Within PBEsol, a single Mo adatom on one layer of pseudomorphic Cu on Ru(0001) (remark: the same calculation in r2SCAN+rVV10 missed its lab check on metal adatoms; the adatom is metastable, as it's lower once it enters or rearranges the surface; it's partly embedded in the top layer; the added element's arrangement is assumed) is found to have an E_ads (vs. isolated atom, negative = bound) of -4.220 eV.
an isolated F atom adsorbed on a bare, distorted cubic TaN(100) slab was studied in rev-vdW-DF2 (remark: not checked against measurements; a soft, vacancy-free slab, unlike the real crystal), where its E_ads (vs. isolated atom, negative = bound) equals -5.912 eV.
Within RPBE, P/Co(0001) (single adatom) (remark: not checked against measurements) is found to have an E_ads (vs. isolated atom, negative = bound) of -4.304 eV.
a single adatom of Ti on a one-layer-thick MoS2 sheet was studied in rev-vdW-DF2 (remark: the same calculation in r2SCAN+rVV10 missed its lab check on metal adatoms; the adatom is metastable, as it's lower once it enters or rearranges the surface; functionals disagree on its spin), where its E_ads (vs. isolated atom, negative = bound) equals -2.832 eV.
Within r2SCAN+rVV10, a single Ru adatom on one layer of pseudomorphic Pd on Cu(111) (remark: this method missed its lab check on metal adatoms; a lower site may have been missed; the adatom is metastable, as it's lower once it enters or rearranges the surface; the adatom is partly embedded, or the surface buckles under it; the added element's arrangement is assumed) is found to have an E_ads (vs. isolated atom, negative = bound) of -3.833 eV.
a single Co adatom on one layer of pseudomorphic Ta on Mo(110) was studied in PBEsol (remark: the same calculation in r2SCAN+rVV10 missed its lab check on metal adatoms; functionals disagree on its spin; the added element's arrangement is assumed), where its E_ads (vs. isolated atom, negative = bound) equals -5.453 eV.
Within r2SCAN+rVV10, an individual Rh ad-atom on Rh(111) whose topmost layer has one in four atoms replaced by Cr (remark: this method missed its lab check on metal adatoms; the program warned about an electronic state; the added element's arrangement is assumed) is found to have an E_ads (vs. isolated atom, negative = bound) of -4.319 eV.
Within PBEsol, a single Cu adatom on the W(110) surface whose outermost layer is one-quarter In (remark: the same calculation in r2SCAN+rVV10 missed its lab check on metal adatoms; the added element's arrangement is assumed) is found to have an E_ads (vs. isolated atom, negative = bound) of -3.825 eV.
a single Mn adatom on bare β-Si3N4(0001) was studied in rev-vdW-DF2 (remark: the same calculation in r2SCAN+rVV10 missed its lab check on metal adatoms; the surface is metastable, as it has a lower form), where its E_ads (vs. isolated atom, negative = bound) equals -4.255 eV.
Within r2SCAN+rVV10, a single Mo adatom on one layer of pseudomorphic W on Ta(110) (remark: this method missed its lab check on metal adatoms; the added element's arrangement is assumed) is found to have an E_ads (vs. isolated atom, negative = bound) of -5.183 eV.
an individual Ir ad-atom on Ir(111) whose topmost layer has one in four atoms replaced by Co was studied in RPBE (remark: the same calculation in r2SCAN+rVV10 missed its lab check on metal adatoms; the added element's arrangement is assumed), where its E_ads (vs. isolated atom, negative = bound) equals -4.974 eV.
Within HSE06+D3(BJ)//r2SCAN+rVV10, a single W adatom on Cl-terminated Si(111) (one Cl per surface Si atom) (remark: the same calculation in r2SCAN+rVV10 missed its lab check on metal adatoms) is found to have an E_ads (vs. isolated atom, negative = bound) of -4.223 eV.
Cl/Ni(111) (single adatom) was studied in RPBE (remark: not checked against measurements), where its E_ads (vs. isolated atom, negative = bound) equals -3.165 eV.
a single Al adatom on Al(111) with Ge in a quarter of its top layer was studied in RPBE (remark: the same calculation in r2SCAN+rVV10 missed its lab check on metal adatoms; the added element's arrangement is assumed), where its E_ads (vs. isolated atom, negative = bound) equals -2.455 eV.
Within PBEsol, a single Mn adatom on graphene (remark: the same calculation in r2SCAN+rVV10 missed its lab check on metal adatoms) is found to have an E_ads (vs. isolated atom, negative = bound) of -0.480 eV.
Within RPBE, Cl/Ag(111) (single adatom) (remark: not checked against measurements) is found to have an E_ads (vs. isolated atom, negative = bound) of -2.694 eV.
Within r2SCAN+rVV10, W_1 on clean AlN(10-10) (remark: this method missed its lab check on metal adatoms) is found to have an E_ads (vs. isolated atom, negative = bound) of -3.281 eV.
a single Ag adatom on bare TiN(100) was studied in r2SCAN+rVV10 (remark: this method missed its lab check on metal adatoms; the program warned about an electronic state), where its E_ads (vs. isolated atom, negative = bound) equals -1.540 eV.